First-principles data

the niobium carbide NbC [P6_3/mmc] was studied in DFT (PBE), where its density equals 7.753 g/cc, its mean distance to the closest neighbouring atom equals 2.241 Å, its cell parameter a equals 3.116 Å, its lattice constant c equals 5.343 Å and its average distance from the C site to its 6 nearest neighbors equals 2.241 Å. As measured, NbC (cubic, Fm-3m) has a density of 7.82 g/cm³ (298 K).